| Formula | Symmetry | Case | Method | Remark | Result | lab value |
|---|---|---|---|---|---|---|
| Ti<sub>3</sub>Ga | P6<sub>3</sub>/mmc | on the lattice of Ti3Sn | r2SCAN meta-GGA | - | computed bandgap 0.00 eV | - |
| CuAlSnS4 | I-4 | - | SevenNet-l3i5 (machine-learned potential) | - | Hill shear modulus 20.81 GPa; Young's modulus (Voigt–Reuss–Hill average) 53.04 GPa; elastic tensor component C<sub>11</sub> 54.22 GPa; elastic tensor component C<sub>12</sub> 26.27 GPa; elastic tensor component C<sub>13</sub> 33.41 GPa; elastic tensor component C<sub>33</sub> 61.26 GPa | - |
| Cd<sub>2</sub>Zn<sub>2</sub>Se<sub>3</sub>Te | Cm | - | optPBE-vdW | - | electron band mass 0.07 m0 | - |
| HfSnS<sub>3</sub>Te | P3m1 | - | HSE06+D3(BJ) | - | electronic DOS in a window of about ±0.2 eV centered on the Fermi energy 0.164 states/eV per atom | - |
| Ga<sub>4</sub>As<sub>3</sub>Sb | Amm2 | - | rSCAN | doubtful: the gap is so narrow that the bands may be crossed or inverted | computed bandgap 0.10 eV | GaAs0.75Sb0.25 (alloy, F-43m): band gap = 1.08 eV (film, 300 K, photoemission) |
| Ni3AgN | Pm-3m | under biaxial strain of +1.5% in the (001) plane | r2SCAN meta-GGA | - | softest optical mode frequency at q = 0 (negative if unstable) 143.6 cm⁻¹ | - |
| Ga2Se2S | Cm | - | PET-OMAD-S+D3(BJ) (machine-learned potential) | - | softest optical mode frequency at q = 0 (negative if unstable) 40.32 cm⁻¹ | - |
| SiSSe | C2/m | - | DD-RSH-CAM | - | computed bandgap 3.84 eV | - |
| Sm2Rh6BC | Fm-3m | - | LDA+U | - | mean atomic volume 14.3 Å³ per atom | - |
| MgCd<sub>2</sub>HgTe<sub>4</sub> | Pm | - | PET-OMat-S (machine-learned potential) | - | mean atomic volume 36.0 Å³ per atom | - |
| CoTeI | Pmmn | - | rVV10 | - | mean atomic volume 27.0 Å³ per atom | - |
| Ga3Al3P2Sb4 | P3m1 | - | MACE-MPA-0 (machine-learned potential) | - | mean atomic volume 27.0 Å³ per atom | - |
| ZrV<sub>2</sub>GaN | Cmcm | - | PET-OMat-S (machine-learned potential) | - | formation energy per atom -0.77 eV/atom | - |
| Sn<sub>3</sub>S<sub>2</sub>Se<sub>4</sub> | P3m1 | +1% uniaxial strain along [0001] | DD-RSH-CAM | - | computed direct band gap 1.892 eV | - |
| Y<sub>2</sub>ZrP<sub>3</sub> | I4/mmm | - | HSE06 hybrid DFT | - | softest optical mode frequency at q = 0 (negative if unstable) 106.5 cm⁻¹ | - |
| BeTe | P4<sub>2</sub>/mnm | - | r2SCAN+rVV10 | - | formation energy per atom -0.38 eV/atom | - |